monoclinic CdIn$_2$Cl$_2$F$_2$ (C2/m)
functional: r2SCAN+rVV10
electric field gradient V$_{zz}$ at Cd: 2.81 ×10²¹ V/m²
η$_Q$(Cd): 0.68
electric field gradient V$_{zz}$ at In: -7.62 ×10²¹ V/m²
η$_Q$(In): 0.47
In quadrupolar coupling magnitude: 142 MHz
highest zero-field quadrupole resonance frequency of the In nuclei: 23.3 MHz